Computed values

Compound  Space group  Method  Result
Sc₂Pt  P6̄2m, No. 189  r²SCAN  DOS at E_F with SOC 1.04 per eV per atom; E_coh with spin-orbit coupling 5.38 eV per atom
ScHfAu₆  Pmm2, No. 25  r²SCAN  mean imaginary dielectric constant ε₂ due to interband transitions at wavelengths of 800 to 2500 nm 33
ordered Au₂In₀.₅Ga₀.₅Bi  P2/m, No. 10  r²SCAN  DOS at E_F with SOC 0.42 per eV per atom
Hf₃Rh₂CuZn₃  P6̄2m, No. 189  r²SCAN  ΔE_f -0.6 eV per atom
K₂Li₂CeO₄  C2/m, No. 12  r²SCAN  mean atomic volume 14 A^3/atom
AgTcCl₄  P1̄, No. 2  r²SCAN+rVV10  hole DOS mass m_dh 7.6 mₑ; effective density of states in the valence band at 300 K 5.3e+20 per cm³; energy offset ΔE to the next same-spin valence band 0.00 eV
CoS  P4/nmm, No. 129  r²SCAN+rVV10  electric field gradient (EFG) V_zz at cobalt nuclei -1.50 ×10²¹ V/m²; electric field gradient asymmetry η at the cobalt nucleus 0.00; magnitude of the Co quadrupole coupling constant 15.3 MHz; highest nuclear quadrupole resonance frequency of cobalt 3.27 MHz; electric field gradient (EFG) V_zz at sulfur nuclei -2.45 ×10²¹ V/m²; electric field gradient asymmetry η at the sulfur nucleus 0.00
NH₄Ge₃O₄(BO₄)  P1̄, No. 2  r²SCAN  mean atomic volume 11 A^3/atom
SrPtZn2Sn  Imm2  r²SCAN  imaginary part of the interband dielectric function at 0.5 eV 51; imaginary part of the interband dielectric function at 0.75 eV 40; imaginary part of the interband dielectric function at 1 eV 31; imaginary part of the interband dielectric function at 1.25 eV 28; imaginary part of the interband dielectric function at 1.5 eV 28; imaginary part of the interband dielectric function at 2 eV 18
Cs₄FeSe₄  P4₂/nmc, No. 137  r²SCAN+rVV10 shifted to the HSE06 gap  refractive index for 589 nm light polarised normal to the c axis 2.83; refractive index for 589 nm light polarised parallel to the c-axis 1.91
KYSe₂  R3̄m, No. 166  r²SCAN+rVV10  mean K Bader volume 21.2 Å3; mean Y Bader volume 15.3 Å3; mean Se Bader volume 38.9 Å3
Ba2Pd4BiSb3  P-4m2  r²SCAN+rVV10  mean atomic volume 25 A^3/atom
KNa₂Ag₂Br₅  C2/m, No. 12  r²SCAN+rVV10  electric field gradient (EFG) V_zz at potassium nuclei 0.87 ×10²¹ V/m²; electric field gradient asymmetry η at the potassium nucleus 0.13; magnitude of the K quadrupole coupling constant 1.27 MHz; highest nuclear quadrupole resonance frequency of potassium 0.638 MHz; electric field gradient (EFG) V_zz at sodium nuclei -0.102 ×10²¹ V/m²; electric field gradient asymmetry η at the sodium nucleus 0.84
Mo₅Sb₄  I4/m, No. 87  r²SCAN  shortest Mo–Sb distance 2.69 Å; minimum Mo–Mo interatomic distance 2.85 Å
Na₂V₃Br₈  R3̄m, No. 166  r²SCAN+U+rVV10  electric field gradient (EFG) V_zz at sodium nuclei -0.54 ×10²¹ V/m²; electric field gradient asymmetry η at the sodium nucleus 0.06; magnitude of the Na quadrupole coupling constant 1.35 MHz; highest nuclear quadrupole resonance frequency of sodium 0.674 MHz; electric field gradient (EFG) V_zz at vanadium nuclei 0.72 ×10²¹ V/m²; electric field gradient asymmetry η at the vanadium nucleus 0.10
ScMgSn₂  I4/mmm, No. 139  r²SCAN  electric field gradient (EFG) V_zz at scandium nuclei -1.09 ×10²¹ V/m²; electric field gradient asymmetry η at the scandium nucleus 0.00; magnitude of the Sc quadrupole coupling constant 5.81 MHz; highest nuclear quadrupole resonance frequency of scandium 1.24 MHz; electric field gradient (EFG) V_zz at magnesium nuclei 0.98 ×10²¹ V/m²; electric field gradient asymmetry η at the magnesium nucleus 0.00